{"formula": "LaSiBO5", "sg": "P3121", "xc": "HSE06", "electronic permittivity": 3.15, "refractive index": 1.77, "birefringence": 0.014, "reflectance below the gap": 0.078, "electronic polarisability [Å³ per formula unit]": 9.15}
{"formula": "ZrAl2Er2Ba5O13", "sg": "P63/mmc, #194", "xc": "r2SCAN", "remark": "has imaginary modes", "electronic permittivity": 3.60, "refractive index": 1.90, "birefringence": 0.002, "reflectance below the gap": 0.096, "electronic polarisability [Å³ per formula unit]": 42.4, "highest polar longitudinal frequency [cm-1]": 1017}
{"formula": "Se3S2", "sg": "Cc, #9", "xc": "HSE06", "electronic permittivity": 4.84, "refractive index": 2.20, "birefringence": 0.491, "reflectance below the gap": 0.141, "electronic polarisability [Å³ per formula unit]": 21.8}
{"formula": "BaMg3C4O12", "sg": "R32, #155", "xc": "r2SCAN", "electronic permittivity": 2.68, "refractive index": 1.64, "birefringence": 0.156, "reflectance below the gap": 0.058, "electronic polarisability [Å³ per formula unit]": 18.7, "highest polar longitudinal frequency [cm-1]": 1631}
{"formula": "Be2Si2AsP3", "sg": "C2", "xc": "HSE06", "electronic permittivity": 8.59, "refractive index": 2.93, "birefringence": 0.025, "reflectance below the gap": 0.241, "electronic polarisability [Å³ per formula unit]": 23.6}
{"formula": "Hf3Gd4O12", "sg": "P-1, #2", "xc": "r2SCAN and HSE06", "electronic permittivity": 4.00, "ionic permittivity": 14.9, "refractive index": 2.00, "birefringence": 0.030, "reflectance below the gap": 0.111, "electronic polarisability [Å³ per formula unit]": 30.5}
{"formula": "ilmenite cadmium metatitanate", "sg": "R-3, #148", "xc": "HSE06", "electronic permittivity": 4.74, "refractive index": 2.18, "birefringence": 0.149, "reflectance below the gap": 0.137, "electronic polarisability [Å³ per formula unit]": 7.83}
{"formula": "cupric iodate (Cu(IO3)2)", "sg": "P21/m, #11", "measured": "Cu(IO3)2 (α, P21): refractive index 2 (single crystal, at 589 nm, greatest principal value)", "xc": "r2SCAN+rVV10 and HSE06", "electronic permittivity": 4.21, "ionic permittivity": 6.58, "refractive index": 2.05, "birefringence": 0.237, "reflectance below the gap": 0.119, "electronic polarisability [Å³ per formula unit]": 15.6}
{"formula": "barium zinc diphosphate (BaZnP2O7)", "sg": "P-1, #2", "xc": "HSE06", "electronic permittivity": 2.76, "refractive index": 1.66, "birefringence": 0.046, "reflectance below the gap": 0.062, "electronic polarisability [Å³ per formula unit]": 12.7}
{"formula": "LaCuS2", "sg": "P21/c", "xc": "HSE06", "electronic permittivity": 7.24, "refractive index": 2.69, "birefringence": 0.089, "reflectance below the gap": 0.210, "electronic polarisability [Å³ per formula unit]": 13.4}
{"formula": "MoInO4", "sg": "P21/c, #14", "xc": "HSE06", "electronic permittivity": 5.67, "refractive index": 2.38, "birefringence": 0.083, "reflectance below the gap": 0.167, "electronic polarisability [Å³ per formula unit]": 10.5}
{"formula": "Bi2O2(SO4)", "sg": "C2/c", "xc": "r2SCAN", "electronic permittivity": 4.84, "ionic permittivity": 34.9, "refractive index": 2.20, "birefringence": 0.123, "reflectance below the gap": 0.141, "electronic polarisability [Å³ per formula unit]": 15.8}